At the LAK on r2SCAN geometries level, an O atom (bonded to 1 Ga and 3 Zn; 2.71 Å from the defect) at an O vacancy (charge 0; the missing O was bonded to 1 In, 1 Ga and 2 Zn; nearest metals Ga at 1.5 Å, Zn at 1.7 Å, In at 2.3 Å, Zn at 2.6 Å and Zn at 3.3 Å) in non-crystalline InGaZnO<sub>4</sub> (remark: such values missed their lab check; a learned potential made the glass) shows a quadrupole coupling C_Q of ¹⁷O of -2.13 MHz.
At the r²SCAN level, an O atom (bonded to 1 In and 3 Zn; 2.45 Å from the defect) at interstitial H (charge -1; as H on metal; nearest metals Zn at 1.7 Å, Zn at 1.7 Å, Zn at 2.5 Å, Zn at 2.7 Å and Zn at 2.8 Å) in a-InZnO (In:Zn = 1:3) (remark: such values missed their lab check; a learned potential made the glass; usually not the lowest form at this charge; the sign means little, as η is near 1) shows a quadrupole coupling C_Q of ¹⁷O of 2.73 MHz and a field-gradient asymmetry η of 0.94.